| formula | system | method | average Au-C bond distance [Å] | minimum intermolecular H–H distance [Å] | closest approach of carbon and hydrogen atoms in different molecules [Å] | minimum intermolecular C–C distance [Å] | closest approach of gold and carbon atoms in different molecules [Å] |
|---|---|---|---|---|---|---|---|
| solid Au(C11H20N2)(Me) (C11H20N2 has SMILES CC(C)(C)n1[c-][n+](C(C)(C)C)cc1) | molecular crystal, space group P21/c, 8 formula units per primitive cell | rev-vdW-DF2 | 2.069 | 2.05 | 2.72 | 3.42 | 3.85 |